Calculated properties

Formula  System  Functional  Remark  Core-level In 3d binding-energy shift (relative to its element's mean in the defect-free film) [eV]
am-InGaZnO$_4$  In atom (neighbours O at 2.01, 2.03, 2.17, 2.18 and 2.48 Å; nearest metal Ga at 3.03 Å), pristine, quenched model 4  r2SCAN ΔSCF  not checked against measurements; a learned potential made the glass  -0.10